Calculated properties

[r2SCAN + Boltzmann transport (3- and 4-phonon and isotope scattering)] β-Ga2O3 (space group C2/m), 300 K, relaxation-time approximation: phonon mean free path Λ corresponding to a normalized cumulative thermal conductivity of 10% = 5.8 nm, phonon mean free path Λ corresponding to a normalized cumulative thermal conductivity of 50% = 75 nm, phonon mean free path Λ corresponding to a normalized cumulative thermal conductivity of 90% = 950 nm